lithium cadmium silicide Li2CdSi (space group F-43m), temperature: 300 / Boltzmann equation in PET-MAD, on a structure that the potential relaxed and DFT didn't / mean lattice thermal conductivity κ_L at 300 K (BTE, machine learning potential): 2.68 W m-1 K-1 / lattice thermal conductivity along the most conductive direction at 300 K from the Boltzmann transport equation with a machine-learned potential: 2.68 W m-1 K-1 / Boltzmann-transport lattice thermal conductivity κ_l along the poorest-conducting direction at 300 K from a machine-learned force field: 2.68 W m-1 K-1 / lattice thermal conductivity anisotropy ratio κ_max/κ_min at 300 K (BTE, machine-learned potential): 1.00 / average lattice thermal conductivity without isotope scattering at 300 K from the Boltzmann transport equation with a machine-learned interatomic potential: 2.72 W m-1 K-1 / mean ratio of phonon linewidth to phonon frequency at 300 K from the Boltzmann equation with MLIP force constants: 4.85 %
Al3B19N16 (space group P-3m1), (0001) surface / r2SCAN / vacuum work function: 4.15 eV
SrLaAlGeO6 (space group F-43m), (1 0 0) face / r2SCAN (remark: may be polar) / γ_surf: 1.65 J/m²
MoO3-II (space group P21/m) / r2SCAN+U / incompressibility: 43 GPa